Q: What does DD-PBE0 on HSE06 geometries give for Hf on Ge's site in α-quartz GeO2 in P3121 (charge +1, spin 1/2, about C1 symmetry, nucleus: Ge with 4 O at 1.71 to 1.85 Å, 1.85 Å from the atom with the most spin)?
A: The ⁷³Ge quadrupolar coupling constant is -67.7 MHz and the spin-up minus spin-down electron count in the atom's Voronoi cell is -0.009 electrons.